Simulation summary

- cuprite (cuprous oxide), +1% uniaxial strain along [001]: PET-OMat-S (machine-learned potential) energy difference ΔE with respect to the unstrained lattice -0.103 meV per atom, applied uniaxial stress (σ > 0 for tension) -0.230 GPa
- Ga2AlP2As in I-4m2, No. 119: GGA-PBEsol speed of sound (shear waves, polycrystal) 3.443 km s⁻¹, θD^el 412.2 K